First-principles data

We ran r²SCAN+rVV10 on the ligand transfer F* + AlH(CH3)2 → H* + AlF(CH3)2, which hands H to a top Zn atom (originally bonded to 4 F and 1 O) on fluorinated wz-ZnO(101̄0), 11.9 F nm⁻² (A = 1.34 nm² per surface cell) (remark: the surface is metastable, as it has a lower form) and found that its length of the new H-Zn bond in the product is 1.62 Å.